the reaction SiBrCH3* → SiCH3* + Br* on Si-terminated Mo5Si3(110) was studied in optB88-vdW//rev-vdW-DF2 (remark: not checked against measurements), where its reaction energy (each species adsorbed separately) equals -0.46 eV.